* fluorinated monoclinic HfO2(001) surface with 7.6 bridging F atoms per nm², surface Hf atom (bonded to 4 O and 2 F, and to F of the adsorbate; 1.1 Å below the adsorbate-free surface's top heavy atom) beside intact adsorbed CF4, θ = 0.95 nm⁻²: r2SCAN ΔSCF on r2SCAN+rVV10 geometries (remark: its lab check passed, but had no case like this; one of several forms of this termination; the surface is metastable, as it has a lower form; its calibration, in a metal, may not carry over; less sure for a transition metal in a compound) E_B(Hf 4f7/2) (adsorbate-free surface E_vac = 0, calibrated to one experimental line) 22.79 eV
* niobium monoarsenide [#109], freestanding 2.95 nm thick membrane with (001) surface orientation, made, 20-atomic-layer slab, asymmetrically terminated, topmost layer Nb, 300 K, J ∥ lower-σ in-plane <100> axis: r2SCAN meta-GGA (remark: not checked against measurements; magnetic here, unlike the bulk, perhaps spuriously) width-normalized ballistic conductance at ΔE_F = -0.2 eV 10.8 G₀/nm, width-normalized ballistic conductance at ΔE_F = -0.1 eV 9.21 G₀/nm, width-normalized ballistic conductance at ΔE_F = +0.1 eV 5.01 G₀/nm, width-normalized ballistic conductance at ΔE_F = +0.2 eV 6.33 G₀/nm